Q: What does r2SCAN ΔSCF on r2SCAN+rVV10 geometries give for a surface In atom (bonded to 5 O; 1.4 Å below the adsorbate-free surface's top heavy atom) beside the adsorbed product of the step O-InMe2* + O3 → O-InMe(CH2-OOOH)* (earlier: InMe3 binds at O-H and loses Me as CH4) on hydroxylated bixbyite In2O3(111), with 3.4 bridging OH per nm² (coverage 0.56 per nm²) (remark: its lab check passed, but had no case like this; its calibration, in a metal, may not carry over; the product may have lower forms)?
A: The In 3d5/2 BE (vs. E$_{vac}$ of the adsorbate-free surface, one-point calibration to experiment) is 448.65 eV.